willemite-II silicon nitride by DFT-PBEsol (remark: doubtful: it includes the strain energy of another functional's geometry) => relative energy E_rel (reference: P63/m structure) 81.76 meV/atom